Computed values

NaHTe [P21/m] by AM05 => enthalpy of formation -0.40 eV per atom
epsilon-Ti2N [P42/mnm] by r2SCAN meta-GGA => DOS near E_F (about ±0.2 eV) 0.458 states/eV per atom
tetragonal intermetallic CaTiPt2In [I-4m2] by OFR2 => atomic volume 20.4 A^3/atom
tetragonal intermetallic Rh2PdGa [I4/mmm] by DFT (PBEsol) => bulk resistivity × MFP, directional mean 8.700 10⁻¹⁶ Ω m², bulk resistivity × MFP, basal plane 7.537 10⁻¹⁶ Ω m², c-axis resistivity–mean free path product 12.59 10⁻¹⁶ Ω m², Poisson's ratio (Voigt–Reuss–Hill average) 0.357, v_L (polycrystal) 5.298 km/s, polycrystalline transverse sound velocity 2.498 km/s
tetragonal intermetallic BaLiIn3 [I-4m2], at the lattice parameters of BaZnIn3 by MACE-MPA-0 (machine-learned potential) (remark: without LO-TO splitting) => top zone-centre optical mode 233 cm^-1
eta-AuSn4 [Ccce], -1.6% (010) biaxial strain by r2SCAN-L => DOS near E_F (about ±0.2 eV) 0.436 states/eV per atom
B20 cobalt monosilicide [P213], uniaxial [110] strain of +2.4%, laterally clamped by r2SCAN meta-GGA => mean nearest-neighbour (NN) spacing 2.304 angstrom, shortest Si nearest-neighbour distance 2.293 angstrom, largest Si–ligand distance in the first coordination shell 2.774 angstrom
monoclinic Li4Zn4As3P [Cm] by r2SCAN+D3(BJ)-ATM => hole eff. mass (directional harmonic avg.) 0.206 mₑ, E_mix (ref. LiZnAs and LiZnP, both P63mc) 2.985 meV per atom